hexagonal lanthanum oxide [P3̄m1], nitrogen incorporated on the oxygen sublattice next to silicon incorporated on the lanthanum sublattice, charge +3, spin 1/2, on the O site with 4 La at a mean 2.39 Å, about C1 symmetry, nucleus: La with 7 O at 2.30 to 2.86 Å, 3.63 Å from the atom with the most spin
functional: PBEsol on HSE06 geometries
remark: the isotropic part lacks core polarization
isotropic ¹³⁹La hyperfine coupling a: 9.62 MHz
axial ¹³⁹La hyperfine coupling b (A∥ = a + 2b): 4.44 MHz